First-principles data

Q: What does r2SCAN+U give for tetragonal Ra3Fe2O6 (I4/mmm)?
A: The distance to the next valence band of its spin is 0.00 eV.

Task: estimate the r2SCAN+U result for Ba2CoNbO6 (I4/mmm).
Answer: distance to the next valence band of its spin 0.00 eV

Task: estimate the r²SCAN result for NaLiUS3 (P21/m).
Answer: distance to the next valence band of its spin 0.03 eV

Task: estimate the r2SCAN+rVV10 result for monoclinic Rb2PbNp2Se6 (C2/m).
Answer: distance to the next valence band of its spin 0.10 eV

Task: estimate the r2SCAN+rVV10 result for monoclinic Tl2MnSiS4 (C2/c).
Answer: distance to the next valence band of its spin 0.02 eV

Task: estimate the r²SCAN result for rhombohedral AgRuF6 (R-3).
Answer: distance to the next valence band of its spin 0.00 eV

Q: What does r²SCAN give for triclinic KAg2HfF8 (P-1)?
A: The distance to the next valence band of its spin is 0.22 eV.

Q: What does r2SCAN+rVV10 give for monoclinic CsRbCuBr4 (P2_1/m)?
A: The distance to the next valence band of its spin is 0.02 eV.